First-principles data

| formula | space group | theory | remark | result |
|---|---|---|---|---|
| CdCuAgGeS4 | I-4 | r2SCAN | - | hole eff. mass (directional harmonic avg.) 0.372 m_e; ω_max(Γ) of the simulation cell 366.4 cm-1 |
| CuCs4KO2Se | P4/mmm | vdW-DF3-opt1 | doubtful | hole eff. mass (directional harmonic avg.) 1.949 m_e |